First-principles data

compound & symmetry & case & method & remark & result \\
\hline
Si$_{0.5}$Ge$_{0.5}$(100)-2×1 with one H saturating the dangling bond of each dimer atom & - & etch step (*Si)SiF3 + HF(g) + H2O(g) → *SiH + H2O(g) + SiF4(g) (HF breaking the last Si-Si back bond, with H2O as the proton's relay; once the site has reacted with 2 HF), at the Si initially coordinated to three F (1.58, 1.59, 1.59 Å) and one Si (2.33 Å), cleavage of its 2.33 Å bond, 1.22 nm² surface cell & r2SCAN+rVV10 & may include the relief of strain in an etched pit; one random arrangement of the alloy & length of the new Si-H bond in the product 1.48 Å \\
decomposition Ir(CH$_2$CHCH$_2$)* → Ir(CH$_2$CCH$_2$)* + H* over Si-terminated IrSi(011), indexed with b < a < c & - & - & harmonic transition-state theory on rev-vdW-DF2 & this method missed its lab check on barriers; the barrier may be too low, as DFT didn't follow the whole path & log10 of the forward rate constant in s⁻¹ (200 °C) 0.3; log10 of the forward rate constant in s⁻¹ (300 °C) 2.5; log10 of the forward rate constant in s⁻¹ (400 °C) 4.0; log10 of the backward rate constant in s⁻¹ (300 °C, per site at unit coverages) 8.5 \\
adsorbate-free Cu(111) & - & one impact of a neutral 25 eV Cl atom, projectile launched perpendicular to the surface, aimed to miss one top-layer copper atom by 0.71 Å and another by 1.90 Å, 0 K target, depths taken from the highest host atom, negative above it & r2SCAN molecular dynamics & one trajectory, not a mean & gain in potential energy (at 176.8 fs) 9.59 eV \\
gas-phase ion-pair formation e⁻ + AlMe2(OMe) → AlMe(OMe)⁺ + CH3⁻ + e⁻ & - & - & ωB97M-V//ωB97X-D3(BJ) & not checked against measurements & thermochemical threshold energy at 0 K 9.82 eV \\
deposition of Ru(s) from RuCl4(g) and 2/3 B2H6(g), releasing 4/3 BCl3(g) and 2 H2(g) & - & - & ωB97M-V with measured sublimation enthalpies & this method missed its lab check & reaction enthalpy at 298 K -4.90 eV \\
rutile germanium dioxide & No. 136 & point defect Ta$_\text{i}$ & HSE & this charge state isn't settled & distance from the Ta atom to its nearest neighbour, O (charge +5) 1.83 Å; distance from the Ta atom to its nearest neighbour, O (charge +3) 1.87 Å; distance from the Ta atom to its nearest neighbour, O (charge +1) 1.88 Å \\
gaseous SnMe2(OH)2 & - & name: dihydroxodimethyltin & ωB97M-V without VV10//ωB97X-D3(BJ) & not checked against measurements & mean static electronic polarizability 10.8 Å³ \\
Ru atom dissolved interstitially in amorphous W$_{64}$B$_{20}$N$_{16}$ & - & atom relaxed after insertion at the largest voids, unweighted mean over sites & r²SCAN & a learned potential made the glass & Bader charge of Ru (at the easiest hop's saddle) -0.32 e; Bader volume of Ru (at the easiest hop's saddle) 15.4 Å³; magnetic moment of Ru (at the easiest hop's saddle) 0.0 μB; distance from Ru to its nearest atom (at the easiest hop's saddle) 2.03 Å \\
Zn-site-doped InGaZnO$_4$ (R3m, Sb/(Sb + Zn) = 6.25 at.%, N_Sb = 7.7×10²⁰ cm⁻³) & - & gallium and zinc occupying different crystal layers, neutral dopant superlattice, r2SCAN cell parameters of the undoped host, site symmetry m (C$_s$), SOC excluded & r²SCAN & not checked against measurements & calculated mean energy of the impurity band in the gap (above the valence band edge) 1.28 eV; calculated bottom of the impurity band in the gap (above the valence band edge) 1.05 eV; calculated top of the impurity band in the gap (above the valence band edge) 1.33 eV; filling of the impurity band in the gap 100 %; share on Sb of the impurity band in the gap 28 %; share on Sb's neighbors of the impurity band in the gap 47 % \\
Ce-doped polar orthorhombic Hf$_{0.5}$Zr$_{0.5}$O$_2$ (Pca2₁) with Ce on 18.8% of cation sites & - & zero external stress, random alloy modelled by one Hf$_{13}$Zr$_{13}$Ce$_6$O$_{64}$ SQS & GGA-PBEsol & not checked against measurements & mean optical permittivity 5.82 \\
amorphous In-Ga-Zn oxide (In:Ga:Zn = 1:1:2) & - & O atom (bonded to 2 Ga and 1 Zn; to 1 Ga and 2 Zn without the defect; 2.66 Å from the defect) at an O vacancy holding one H (charge -1; as H on metal; the missing O was bonded to 2 In and 2 Zn; nearest metals In at 1.7 Å, Zn at 1.9 Å, Zn at 2.0 Å, Zn at 2.6 Å and Zn at 3.3 Å) & r²SCAN & not checked against measurements; a learned potential made the glass; it may ionize in a larger cell; metals trap two of the electrons, and in HSE06 such forms are almost never as stable as charge +1; includes a lasting rearrangement of the glass; without the cell's charged background, about 0.2 eV higher per unit of positive charge; with the core hole its sign may differ & initial-state O 1s binding-energy shift (relative to its element's mean in the defect-free film) -0.45 eV; initial-state O 1s binding-energy shift (relative to the same atom without the defect) 0.13 eV \\
Si-terminated NiSi$_2$(111) slab with Ga substituted at one Si site 4.6 Å below the surface & - & - & RPBE on rescaled rev-vdW-DF2 geometries & the same calculation in rev-vdW-DF2 missed its lab check on pure metals & substitution energy (Ga taken from gaseous GaH3 minus 3/2 H2, Si returned to solid Si) -1.34 eV \\